Computed values

## V2CrCo in P4/mmm, No. 123, (110) surface plane, 6.1 Å thin film
N12 results
work function: 4.30 eV

## Au5In2 in C2/c, No. 15, (100) surface plane, 13.1 Å thin film
DFT-PBEsol results
surface energy: 0.93 J/m2

## Cd3SnSe4 in P4/mmm, No. 123, neutral selenium on the cadmium site (site 1 of 2), 32-atom supercell
r²SCAN+rVV10 results
density of states within about 0.4 eV of the Fermi level: 0.108 states/eV per atom

## NbCrP in P31m, No. 157, chlorine substituting for phosphorus (next to 6 Cr and 3 Nb), on 1 of 9 sublattice sites
AM05 results
density of states within about 0.4 eV of the Fermi level: 0.840 states/eV per atom
net spin moment of the cell: 0.002 μB
largest spin moment on one atom: 0.001 μB

## ε-indium(II) selenide, silver substituting for indium (site 1 of 2), on 1 of 16 sublattice sites
GAM results
remark: doubtful: it includes the strain energy of another functional's geometry
substitution energy: 1.50 eV

## Cu2SnS2Se in Cmc21, No. 36, (110) surface plane, 5.8 Å thin film
DFT-r2SCAN results
ionization potential: 5.18 eV

## stannous telluride in Pnma, No. 62, freestanding sheet, 1-layer
DFT-HSE06 results
ionization potential: 4.30 eV

## Pb2GeBr6 in P-31m, No. 162, freestanding sheet, 1-layer
r²SCAN+rVV10 results
electron affinity: 4.06 eV

## Zr2SnS6 in P-3m1, No. 164, selenium substituting for sulfur (site 3 of 3), on 1 of 24 sublattice sites
DD-RSH-CAM results
calculated widest gap near the Fermi level: 1.877 eV
calculated gap between filled and empty levels: 1.877 eV

## Ir3Co in Imm2, No. 44, (100) surface plane, 4.0 Å thin film
BEEF-vdW results
magnetic moment: 0.71 μB/atom

## BaCaCdAsBi in Cmc21, No. 36
DFT-PBEsol results
formation energy: -0.88 eV/atom

## Ba2NiTe4O10Cl2 in P-1, No. 2
r²SCAN+rVV10 results
calculated widest gap near the Fermi level: 2.486 eV
calculated gap between filled and empty levels: 2.486 eV

## CdHg6Te7 in Cm, No. 8, neutral missing tellurium atom (site 7 of 7), 42-site supercell, all Δμ = 0 relative to the elemental phases
DFT-PBEsol results
formation energy: 1.62 eV

## Ca2LaSbO6 in P21/c, No. 14, (001) surface plane, 16.5 Å thin film
MACE-MPA-0 (machine-learned potential) results
remark: doubtful: the cells may differ in a second way, such as a distortion that only some of them made, so their differences needn't come from the stated change
surface energy: 1.30 J/m2

## GdCuO2, (11-20) film, about 7 Å thick (on the ordered crystal's own axes), with Co for the outermost Gd
HISS results
magnetic moment: 1.38 μB/atom

## Rh2In2Sn in P-3m1, No. 164, (10-10) surface plane, 3.8 Å thin film
r²SCAN+SOC results
work function: 4.29 eV